Computed values

According to r²SCAN+rVV10, C4H4CuIN2S (space group P-1) has a copper 3d occupation number per atom of 9.8, a centre of gravity of the occupied Cu 3d states with respect to the top of the valence band of -1.44 eV, a carbon 2p occupation number per atom of 2.3, a centre of gravity of the occupied C 2p states with respect to the top of the valence band of -6.94 eV, a nitrogen 2p occupation number per atom of 3.1 and a centre of gravity of the occupied N 2p states with respect to the top of the valence band of -6.93 eV.
At the r²SCAN+rVV10 level, C10H16CaCuO10 (space group P-1) shows an oxygen 2p occupation number per atom of 4.8 and a centre of gravity of the occupied O 2p states with respect to the top of the valence band of -3.83 eV.
According to r2SCAN meta-GGA, Ba2In3Ga4Al (space group P-4m2) has a gallium 4s occupation number per atom of 1.2, an EF-referenced center of mass of the occupied Ga 4s partial DOS of -6.35 eV, a gallium 4p occupation number per atom of 2.4, an EF-referenced center of mass of the occupied Ga 4p partial DOS of -2.92 eV, an aluminum 3p occupation number per atom of 2.0 and an EF-referenced center of mass of the occupied Al 3p partial DOS of -3.30 eV.
According to r²SCAN+rVV10, BaSrCuTe3 (space group Cmcm) has a barium 5p occupation number per atom of 6.0, an EF-referenced center of mass of the occupied Ba 5p partial DOS of -13.06 eV, a copper 3d occupation number per atom of 9.8, an EF-referenced center of mass of the occupied Cu 3d partial DOS of -2.26 eV, a tellurium 5s occupation number per atom of 1.8 and an EF-referenced center of mass of the occupied Te 5s partial DOS of -10.28 eV.
At the r²SCAN+U level, Mg2InWO6 (space group P1) shows an oxygen 2p occupation number per atom of 5.1 and a centre of gravity of the occupied O 2p states with respect to the top of the valence band of -4.19 eV.
According to r²SCAN+rVV10, (NO)(IF5)(NO3) (space group P-1) has a fluorine 2p occupation number per atom of 5.4 and a centre of gravity of the occupied F 2p states with respect to the top of the valence band of -3.74 eV.
At the r2SCAN meta-GGA level, PaPd6In (space group P4/mmm) shows an indium 5s occupation number per atom of 1.2, an EF-referenced center of mass of the occupied In 5s partial DOS of -5.98 eV, an indium 5p occupation number per atom of 1.9 and an EF-referenced center of mass of the occupied In 5p partial DOS of -3.97 eV.
At the r2SCAN meta-GGA level, Sr2AgAu4Ga3 (space group P-4m2) shows a silver 4d occupation number per atom of 9.9, an EF-referenced center of mass of the occupied Ag 4d partial DOS of -4.80 eV, a gold 5d occupation number per atom of 9.7, an EF-referenced center of mass of the occupied Au 5d partial DOS of -4.96 eV, a gallium 4s occupation number per atom of 1.5 and an EF-referenced center of mass of the occupied Ga 4s partial DOS of -6.33 eV.
According to r2SCAN meta-GGA, LaGaGe2O7 (space group P21/c) has a gallium 4p occupation number per atom of 0.7, a centre of gravity of the occupied Ga 4p states with respect to the top of the valence band of -3.61 eV, a germanium 4s occupation number per atom of 0.6, a centre of gravity of the occupied Ge 4s states with respect to the top of the valence band of -7.04 eV, a germanium 4p occupation number per atom of 1.0 and a centre of gravity of the occupied Ge 4p states with respect to the top of the valence band of -3.87 eV.
According to r2SCAN meta-GGA, Rb2HgZr3O8 (space group R3m) has an oxygen 2p occupation number per atom of 5.0 and a centre of gravity of the occupied O 2p states with respect to the top of the valence band of -1.81 eV.
At the r2SCAN meta-GGA level, ScRh3Ga2 (space group P-3m1) shows a gallium 4p occupation number per atom of 2.2 and an EF-referenced center of mass of the occupied Ga 4p partial DOS of -4.15 eV.
At the r²SCAN+rVV10 level, KGaTe2 (space group C2/c) shows a potassium 3p occupation number per atom of 6.0, a centre of gravity of the occupied K 3p states with respect to the top of the valence band of -13.94 eV, a gallium 4s occupation number per atom of 1.1, a centre of gravity of the occupied Ga 4s states with respect to the top of the valence band of -6.74 eV, a gallium 4p occupation number per atom of 1.9 and a tellurium 5s occupation number per atom of 1.7.
According to r²SCAN+rVV10, C11H15N3O5 (space group P21) has a carbon 2p occupation number per atom of 2.7, a centre of gravity of the occupied C 2p states with respect to the top of the valence band of -4.73 eV, a hydrogen 1s occupation number per atom of 0.7, a centre of gravity of the occupied H 1s states with respect to the top of the valence band of -4.69 eV, an oxygen 2p occupation number per atom of 4.5 and a centre of gravity of the occupied O 2p states with respect to the top of the valence band of -3.22 eV.
At the r2SCAN meta-GGA level, Rb2Mg(SeO3)2 (space group R-3m) shows a rubidium 4p occupation number per atom of 6.0, a centre of gravity of the occupied Rb 4p states with respect to the top of the valence band of -9.01 eV, a selenium 4p occupation number per atom of 2.2, a centre of gravity of the occupied Se 4p states with respect to the top of the valence band of -4.48 eV, an oxygen 2p occupation number per atom of 5.0 and a centre of gravity of the occupied O 2p states with respect to the top of the valence band of -2.21 eV.
At the r2SCAN meta-GGA level, Sr2Zn3In4Al (space group P-4m2) shows an aluminum 3p occupation number per atom of 2.4 and an EF-referenced center of mass of the occupied Al 3p partial DOS of -3.20 eV.
At the r2SCAN meta-GGA level, KNaGeO3 (space group Pna21) shows an oxygen 2p occupation number per atom of 5.1 and a centre of gravity of the occupied O 2p states with respect to the top of the valence band of -1.70 eV.
According to r2SCAN meta-GGA, thiospinel CuIr2S4 has a copper 3d occupation number per atom of 9.7, an EF-referenced center of mass of the occupied Cu 3d partial DOS of -2.24 eV, an iridium 5d occupation number per atom of 7.5, an EF-referenced center of mass of the occupied Ir 5d partial DOS of -2.94 eV, a sulfur 3p occupation number per atom of 4.5 and an EF-referenced center of mass of the occupied S 3p partial DOS of -4.34 eV.
At the r²SCAN+rVV10 level, AgSnSeS (space group P4mm) shows a silver 4d occupation number per atom of 9.8, an EF-referenced center of mass of the occupied Ag 4d partial DOS of -3.44 eV, a tin 5s occupation number per atom of 1.6, an EF-referenced center of mass of the occupied Sn 5s partial DOS of -6.92 eV, a tin 5p occupation number per atom of 2.0 and a selenium 4p occupation number per atom of 4.5.
At the r²SCAN+U level, GdNi2O4 (space group Fd-3m) shows an oxygen 2p occupation number per atom of 5.0 and an EF-referenced center of mass of the occupied O 2p partial DOS of -3.16 eV.
According to r2SCAN meta-GGA, CaYRu2Si4 (space group Pm) has an yttrium 4d occupation number per atom of 2.1, an EF-referenced center of mass of the occupied Y 4d partial DOS of -2.58 eV, a ruthenium 4d occupation number per atom of 7.6, an EF-referenced center of mass of the occupied Ru 4d partial DOS of -2.78 eV, a silicon 3p occupation number per atom of 2.9 and an EF-referenced center of mass of the occupied Si 3p partial DOS of -3.61 eV.
At the r2SCAN meta-GGA level, Mn2CoZn (space group P4mm) shows a manganese 3d occupation number per atom of 5.7, an EF-referenced center of mass of the occupied Mn 3d partial DOS of -3.08 eV, a cobalt 3d occupation number per atom of 7.9, an EF-referenced center of mass of the occupied Co 3d partial DOS of -1.99 eV, a zinc 3d occupation number per atom of 9.9 and an EF-referenced center of mass of the occupied Zn 3d partial DOS of -7.47 eV.
According to r²SCAN+rVV10, SrCaNiSi (space group R3m) has a nickel 3d occupation number per atom of 9.0, an EF-referenced center of mass of the occupied Ni 3d partial DOS of -1.86 eV, a silicon 3p occupation number per atom of 3.8 and an EF-referenced center of mass of the occupied Si 3p partial DOS of -2.43 eV.
According to r2SCAN meta-GGA, CaRu2O6 (space group Pnma) has a ruthenium 4d occupation number per atom of 5.6, a centre of gravity of the occupied Ru 4d states with respect to the top of the valence band of -4.58 eV, an oxygen 2p occupation number per atom of 4.9 and a centre of gravity of the occupied O 2p states with respect to the top of the valence band of -3.77 eV.
According to r2SCAN meta-GGA, ordered Ba0.5Sr0.5Mg (space group P4/mmm) has a barium 5p occupation number per atom of 6.0 and an EF-referenced center of mass of the occupied Ba 5p partial DOS of -14.22 eV.